DFT results

According to r2SCAN+U, MoNa3O4 (P2/c) has a ΔHf of -2.0 eV atom⁻¹.
According to PBE0, InY3O6 (R-3) has a ΔHf of -3.2 eV atom⁻¹.
According to r2SCAN+U, Nb2Cr3Fe3Li4O16 (Cm) has a ΔHf of -2.4 eV atom⁻¹.
At the r²SCAN level, Ni2ZrSi2 (I4/mmm) shows a ΔHf of -0.8 eV atom⁻¹.
At the r2SCAN+U level, ordered CuGa0.25Al1.75O4 (P2/m) shows a ΔHf of -2.5 eV atom⁻¹.
At the r2SCANh level, Sn16TeS31 (R3m) shows a ΔHf of -0.5 eV atom⁻¹.
According to r²SCAN, Rh3Li2B2 (Pbam) has a ΔHf of -0.5 eV atom⁻¹.
According to r²SCAN, actinium oxide (Ia-3) has a ΔHf of -3.6 eV atom⁻¹.
According to r2SCAN+rVV10, PbTi4C3 (P63/mmc) has a ΔHf of -0.9 eV atom⁻¹.
At the r²SCAN level, NbTa4Ba3O15 (P4/mbm) shows a ΔHf of -3.2 eV atom⁻¹.
At the r²SCAN level, Pd7Mo (I4/mmm) shows a ΔHf of -0.1 eV atom⁻¹.
At the GGA-PBEsol level, Nb5Si3 (P63/mcm) shows a ΔHf of -0.6 eV atom⁻¹. In the lab, Nb5Si3 (I4/mcm) shows a formation enthalpy of -485.3 kJ/mol (298 K).
According to r2SCAN+rVV10, Ta2TeSe2 (P21/m) has a ΔHf of -0.7 eV atom⁻¹.
At the r2SCAN+rVV10 level, Bi8Ga15RhP8 (C2) shows a ΔHf of -0.2 eV atom⁻¹.
At the r2SCAN+rVV10 level, Hf6OsMo11O48 (Cm) shows a ΔHf of -2.5 eV atom⁻¹.
At the r2SCAN+rVV10 level, Tl2Sn2S3 (C2/c) shows a ΔHf of -0.5 eV atom⁻¹.
At the r²SCAN level, Rb3O4F (Immm) shows a ΔHf of -1.4 eV atom⁻¹.
At the r²SCAN level, Ir3Hf5 (P63/mcm) shows a ΔHf of -0.9 eV atom⁻¹.
According to GGA-PBEsol, Sc3As2S (Immm) has a ΔHf of -1.6 eV atom⁻¹.
At the r²SCAN level, Al4Cu9 (P-43m) shows a ΔHf of -0.2 eV atom⁻¹. Measurements on Al4Cu9 (P-43m) find a formation enthalpy of -294 kJ/mol (298 K).
According to r²SCAN, Y4Te3S2 (C2/m) has a ΔHf of -1.9 eV atom⁻¹.
According to r2SCAN+rVV10, SnCdCu2Te3Se (Cm) has a ΔHf of -0.3 eV atom⁻¹.
At the r2SCANh level, CuAgSe2 (P21/c) shows a ΔHf of -0.1 eV atom⁻¹.
According to r2SCAN+U, Fe8Mn7La8Ca8SiO48 (P1) has a ΔHf of -2.8 eV atom⁻¹.
According to r²SCAN, Gd3AuO6 (P-1) has a ΔHf of -2.9 eV atom⁻¹.
At the r²SCAN level, BeSnP2 (I-42d) shows a ΔHf of -0.3 eV atom⁻¹.
At the r²SCAN level, Sn4P3 (R-3m) shows a ΔHf of 0.0 eV atom⁻¹.
At the r²SCAN level, BiB3O6 (Pca21) shows a ΔHf of -2.3 eV atom⁻¹.
According to HSE, orthorhombic yttrium tungstate has a ΔHf of -2.7 eV atom⁻¹. In the lab, Y2W3O12 (Pbcn) shows a formation enthalpy of -4740 kJ/mol, or -2.89 eV/atom.
At the r2SCAN+rVV10 level, InSbTe (Pnma) shows a ΔHf of -0.3 eV atom⁻¹.
According to r²SCAN, Bi3La2Sr6Sb3 (C2) has a ΔHf of -1.3 eV atom⁻¹.
According to r2SCAN+rVV10, Mo3MgS4 (P-1) has a ΔHf of -1.0 eV atom⁻¹.